Calculated properties

[SOGGA] TaCo2Ni [I-4m2], +3% shear strain between [100] and [001]: density of states N(E) averaged over approximately E_F ± 0.2 eV = 0.859 states/eV per atom, mean Fermi speed = 2.259 10⁵ m/s, spin polarization near the Fermi level = -50.18 %, largest on-site spin moment = 0.959 μB
[WC] WNi4 [I4/m]: density of states N(E) averaged over approximately E_F ± 0.2 eV = 0.935 states/eV per atom
[HSE] ZrCu4Cd [F-43m, #216]: density of states N(E) averaged over approximately E_F ± 0.2 eV = 0.142 states/eV per atom, G_VRH = 63.05 GPa, Hill Young's modulus E_H = 161.8 GPa, second-order elastic constant C11 = 194.2 GPa, second-order elastic constant C12 = 89.78 GPa, second-order elastic constant C44 = 71.54 GPa
[DFT-LDA] NbMnPd6 [P4/mmm, #123]: density of states N(E) averaged over approximately E_F ± 0.2 eV = 0.348 states/eV per atom, spin polarization near the Fermi level = 39.57 %, largest on-site spin moment = 3.817 μB
[vdW-DF-cx] TiPt2S2Se4 [P-3m1], +2% biaxial strain in the (0001) plane, other dimensions held: density of states N(E) averaged over approximately E_F ± 0.2 eV = 0.331 states/eV per atom, strain energy = 9.073 meV per atom, mean in-plane normal stress in the tension-positive convention = 3.432 GPa
[r²SCAN] Ta3VIr2 [Fmm2]: density of states N(E) averaged over approximately E_F ± 0.2 eV = 0.872 states/eV per atom
[PBEsol+SOC] RuI3 [C2/m, #12]: density of states N(E) averaged over approximately E_F ± 0.2 eV = 1.169 states/eV per atom, largest on-site spin moment = 0.023 μB
[HSE] CeZnCd [P-62m]: density of states N(E) averaged over approximately E_F ± 0.2 eV = 0.568 states/eV per atom, spin polarization near the Fermi level = -2.05 %, largest on-site spin moment = 1.017 μB
[r2SCAN+SOC] Nb5Ag3 [Cmm2, #35]: density of states N(E) averaged over approximately E_F ± 0.2 eV = 0.785 states/eV per atom
[GGA-PBEsol] Ti3Sb [Pm-3n, #223], (001)-plane biaxial strain: -2.4%: density of states N(E) averaged over approximately E_F ± 0.2 eV = 1.613 states/eV per atom, strain energy = 18.74 meV per atom, mean in-plane normal stress in the tension-positive convention = -6.805 GPa
[v2-sregTM] TaMo2S3Se3 [Cm, #8], (001)-plane biaxial strain: +1%: density of states N(E) averaged over approximately E_F ± 0.2 eV = 0.337 states/eV per atom
[SCAN] Hf2TiW3C2 [P3m1, #156], (0001)-plane biaxial strain: +0.75%: density of states N(E) averaged over approximately E_F ± 0.2 eV = 0.904 states/eV per atom
[GGA-PBEsol] Ta3Ag [Pm-3n]: density of states N(E) averaged over approximately E_F ± 0.2 eV = 1.488 states/eV per atom, G_VRH = 61.18 GPa, Hill Young's modulus E_H = 166.6 GPa, second-order elastic constant C11 = 373.5 GPa, second-order elastic constant C12 = 114.0 GPa, second-order elastic constant C44 = 35.01 GPa
[r2SCAN+rVV10+SOC] Mg3RuPd2InPb2 [Amm2], on the lattice of Mg3RuPd2InGe2 (remark: doubtful): density of states N(E) averaged over approximately E_F ± 0.2 eV = 0.363 states/eV per atom
[OFR2] Fe2Pt7 [P-31m, #162]: density of states N(E) averaged over approximately E_F ± 0.2 eV = 0.833 states/eV per atom, spin polarization near the Fermi level = -23.47 %, largest on-site spin moment = 3.190 μB
[OFR2] ZrPdGe4 [P2/m]: density of states N(E) averaged over approximately E_F ± 0.2 eV = 0.452 states/eV per atom
[r²SCAN] Sc4MnPd2Zn [R-3m, #166]: density of states N(E) averaged over approximately E_F ± 0.2 eV = 0.586 states/eV per atom, G_VRH = 44.60 GPa, Hill Young's modulus E_H = 117.6 GPa, second-order elastic constant C11 = 168.6 GPa, second-order elastic constant C12 = 82.38 GPa, second-order elastic constant C13 = 72.71 GPa
[MS2] TaCu2 [Fd-3m, #227]: density of states N(E) averaged over approximately E_F ± 0.2 eV = 1.767 states/eV per atom
[r2SCAN+SOC] MgCoFe2B [P4/mmm, #123]: density of states N(E) averaged over approximately E_F ± 0.2 eV = 0.937 states/eV per atom, largest on-site spin moment = 2.540 μB, largest absolute orbital contribution to an atom's magnetic moment = 0.104 μB
[r²SCAN] MoFe2Ge [Ama2, #40]: density of states N(E) averaged over approximately E_F ± 0.2 eV = 0.643 states/eV per atom, spin polarization near the Fermi level = -6.42 %, largest on-site spin moment = 2.874 μB
[vdW-DF-C09] Pd4In3Sn2Sb [P3m1, #156]: density of states N(E) averaged over approximately E_F ± 0.2 eV = 0.359 states/eV per atom
[GGA-PBEsol] InGa2NAs2 [Imm2, #44]: density of states N(E) averaged over approximately E_F ± 0.2 eV = 0.095 states/eV per atom
[DFT-LDA] CoNi3Se4 [P-43m]: density of states N(E) averaged over approximately E_F ± 0.2 eV = 0.842 states/eV per atom, spin polarization near the Fermi level = 19.41 %, G_VRH = 22.45 GPa, Hill Young's modulus E_H = 58.91 GPa, second-order elastic constant C11 = 84.80 GPa, second-order elastic constant C12 = 35.97 GPa
[GGA-PBEsol] CsSmO2 [R-3m, #166]: density of states N(E) averaged over approximately E_F ± 0.2 eV = 1.629 states/eV per atom, mean Fermi speed = 0.528 10⁵ m/s, spin polarization near the Fermi level = 100 %, largest on-site spin moment = 5.036 μB
[HISS] face-centered cubic Rh, (110)-plane biaxial strain: -1%: density of states N(E) averaged over approximately E_F ± 0.2 eV = 0.725 states/eV per atom, mean Fermi speed = 9.044 10⁵ m/s, strain energy = 5.061 meV per atom, mean in-plane normal stress in the tension-positive convention = -6.253 GPa
[AM05] CoFe3Ni4 [P4/mmm, #123], +1.5% shear deformation between [100] and [001]: density of states N(E) averaged over approximately E_F ± 0.2 eV = 0.771 states/eV per atom, spin polarization near the Fermi level = -45.66 %, largest on-site spin moment = 2.479 μB
[TPSS] B19 VPt [Pmma], at 10 GPa: density of states N(E) averaged over approximately E_F ± 0.2 eV = 0.949 states/eV per atom, mean Fermi speed = 3.318 10⁵ m/s
[r²SCAN] Ca6AlSnO2 [Fm-3m], -1.5% biaxial strain in the (001) plane: density of states N(E) averaged over approximately E_F ± 0.2 eV = 0.512 states/eV per atom, strain energy = 3.256 meV per atom, mean in-plane normal stress in the tension-positive convention = -1.514 GPa
[GGA-PBEsol] Ta2Pb [I4/mmm]: density of states N(E) averaged over approximately E_F ± 0.2 eV = 0.427 states/eV per atom, mean Fermi speed = 5.260 10⁵ m/s, G_VRH = 79.55 GPa, Hill Young's modulus E_H = 204.4 GPa, second-order elastic constant C11 = 245.8 GPa, second-order elastic constant C12 = 140.6 GPa
[optB88-vdW] V2CoNiSi2 [P-4m2], +0.5% biaxial strain in the (001) plane: density of states N(E) averaged over approximately E_F ± 0.2 eV = 1.069 states/eV per atom, largest on-site spin moment = 0.299 μB
[MS-B86bl] Cr2PdSe6 [P-31m], at 2 GPa: density of states N(E) averaged over approximately E_F ± 0.2 eV = 0.385 states/eV per atom, spin polarization near the Fermi level = 29.58 %, largest on-site spin moment = 2.795 μB
[HSE] TaTi2C [Cmmm]: density of states N(E) averaged over approximately E_F ± 0.2 eV = 0.482 states/eV per atom, mean Fermi speed = 4.120 10⁵ m/s